Q: What does r²SCAN give for a (001) slab of sodium thorium silver selenide (Na2ThAg2Se4) [C2/m] (20.8 Å film)?
A: The IP is 4.06 eV.

Task: estimate the HSEsol result for a (010) slab of uranium cadmium oxide (UCdO4) [Cmmm] (7.1 Å film).
Answer: IP 7.88 eV

Q: What does LDA give for the (11-20) NaYSSe surface [R3m] (6.0 Å film)?
A: The IP is 4.52 eV.

Q: What does SCAN+rVV10 give for the (100) surface of BiGaO3 [Pnma] (8.4 Å film)?
A: The IP is 5.86 eV.

Task: estimate the HSE12+SOC result for the (010) Pb3SnSSe3 surface [Cm] (8.5 Å film).
Answer: IP 5.04 eV

Q: What does r²SCAN+D3(BJ)-ATM+SOC give for the (100) NbAsO5 surface [P4/n] (16.5 Å film)?
A: The IP is 8.03 eV.

Q: What does LDA give for a (010) slab of scandium indium nitride (ScInN2) [Pmc2_1] (18.3 Å film)?
A: The IP is 5.57 eV.

Task: estimate the r²SCAN+rVV10 result for the (11-20) Ca2AsI surface [R-3m] (8.7 Å film).
Answer: IP 3.98 eV

Task: estimate the HISS result for the (100) MgCd2S2Se surface [Imm2] (10.4 Å film).
Answer: IP 6.98 eV

Q: What does r²SCAN+D3(BJ) give for a 2D form of hafnium tin selenide (HfSn2Se6) [P-31m] (3 layers)?
A: The IP is 6.40 eV.

Task: estimate the GGA-PBEsol result for the (110) Ag2GeS2Se surface [Cmc2_1] (18.0 Å film).
Answer: IP 5.49 eV

Task: estimate the HSE06 result for the (110) Na5Cl4Br surface [C2/m] (15.1 Å film).
Answer: IP 7.27 eV

Q: What does GGA-PBEsol give for a (010) slab of strontium yttrium gold selenide (SrYAuSe3) [P2_1/m] (8.2 Å film)?
A: The IP is 5.58 eV.

Task: estimate the HSE06 result for a (101) film of PtSi (about 8 Å thick, with Ni for the outermost Pt).
Answer: IP 4.75 eV

Q: What does r²SCAN+rVV10 give for the (110) surface of NaNiO2 [P21/c] (11.7 Å film)?
A: The IP is 4.21 eV.

Q: What does mBEEF give for a (11-20) slab of yttrium silver selenide (YAgSe2) [P-3m1] (12.1 Å film)?
A: The IP is 5.68 eV.